HSE06 gives C10H20O3S2 in P-1 a calculated energy band gap of 5.71 eV.